| crystal | space group | functional | density of electronic states at εF [per eV per atom] |
|---|---|---|---|
| ScCo₃P₂ | C2/m | r2SCAN | 0.34 |